NbNi<sub>2</sub>Rh(100) surface [Pmmn, orthorhombic], 8.5 Å film by r2SCAN → theoretical band gap 0.00 eV
F<sub>6</sub>NiRh(10-10) surface [R-3, rhombohedral], 5.7 Å film by LDA → theoretical band gap 0.00 eV